HfZrW4Mo2C6 (Pm) was studied in HSE, where its electronic density of states near the Fermi level (within about 0.4 eV) equals 0.329 states/eV per atom. Na2NiSnO4 (P2/m) (spins up-up-down) was studied in HSE, where its net magnetization equals 0.08 μB/atom. Within GGA-PBEsol, K4ThS4 (C2/m) is found to have a formation enthalpy of -1.47 eV per atom. Al2LaSi2 (P4/mmm) was studied in r²SCAN, where its volume per atom equals 19.3 Å³ per atom. TiCo3CuAl (Amm2) was studied in MACE-MPA-0 (machine-learned potential), where its formation enthalpy equals -0.22 eV per atom. Within MACE-MPA-0+D3(BJ) (machine-learned potential), La₂GeBr₂ (#164) (+1.12% shear strain between [1-100] and [11-20]) is found to have a strain energy per atom of 0.208 meV atom⁻¹ and a shear stress component of 0.185 GPa. Hf3Ta3Si4 (Amm2) (+2% uniaxial strain along [100]) was studied in GGA-PBEsol, where its theoretical band-gap energy equals 0.00 eV. HfNb3C3Si (R3m) was studied in r²SCAN, where its volume per atom equals 13.0 Å³ per atom. Within GGA-PBEsol, Ta₇Mo (#139) (+0.5% biaxial strain in the (001) plane) is found to have an electronic density of states near the Fermi level (within about 0.2 eV) of 1.186 states/eV per atom, a strain energy per atom of 0.830 meV atom⁻¹ and a mean in-plane stress σ∥ (positive = tensile) of 1.400 GPa. Within mBEEF, Hf₃Zr₃CoSb₂ (#189) (remark: doubtful: it includes the strain energy of another functional's geometry) is found to have a formation enthalpy of -0.63 eV per atom. Within r²SCAN, ScPtCo2 (P4/mmm) (spins 90° spiral) (remark: doubtful: it relaxed to a cell whose proportions differ from the given one's by over 8%) is found to have an electronic density of states near the Fermi level (within about 0.4 eV) of 0.518 states/eV per atom, a largest local magnetic moment (spin contribution) of 1.681 Bohr magnetons and an energy relative to the state initialized with parallel spins of -9.023 meV per Co atom. Within r2SCAN0, GaIn₅As₃Sb₃ (#25) (+3.6% uniaxial strain along [100]) (remark: doubtful) is found to have a theoretical Eg (direct) of 0.913 eV. Within GGA-PBEsol, YScS (#129) is found to have a volume per atom of 19.2 Å³ per atom. iron(III) antimonate (FeSbO₄) (#109) (+2.4% biaxial strain in the (001) plane) was studied in GGA-PBEsol, where its strain energy per atom equals 10.74 meV atom⁻¹ and its mean in-plane stress σ∥ (positive = tensile) equals 6.251 GPa. Within r2SCAN+D3(BJ), anti-CdCl2-type cesium monoxide (+3% biaxial strain in the (0001) plane) (remark: doubtful: it relaxed to a cell whose proportions differ from the given one's by over 8%; without LO-TO splitting) is found to have a highest optical phonon frequency at Γ of 255 1/cm. Within MACE-MPA-0 (machine-learned potential), FeRh₄ZnCd₂ (#123) (remark: not the ground state) is found to have a single-crystal elastic constant C44 of 70.11 GPa, a Poisson's ratio (Hill) of 0.355, a polycrystalline longitudinal elastic wave velocity vl of 4.601 km s⁻¹, a polycrystalline shear wave velocity of 2.184 km s⁻¹ and a ΘD (elastic) of 293.9 K.